Simulation summary

monoclinic HfO2 (P21/c, #14), Ti–H defect pair (Ti_Hf–H_i), net spin 0 μB at charge -1 and 1 μB at charge -2, in a metastable form at charge -1
functional: DD-r2SCAN
remark: one charge is never the lowest (negative U); the pair isn't bound at some charges; the host also self-traps holes; such values missed their lab check
vertical emission energy for radiative capture of a hole by the defect in charge state -2: 3.15 eV
vertical valence-band-to-defect transition energy, initial charge -1: 5.35 eV

low-cristobalite SiO2(101) with surface fluorine at an areal density of 4.9 nm⁻², C atom (bonded to 3 H and C; C-C 1.53 Å; one of 3 alike) of intact adsorbed Hf(NEtMe)4, coverage 0.61 per nm²
functional: r2SCAN ΔSCF on r2SCAN+rVV10 geometries
remark: its lab check passed, but had no case like this
C 1s core ionization energy (relative to the vacuum level of the surface with no adsorbate, calibrated using one experimental peak): 290.62 eV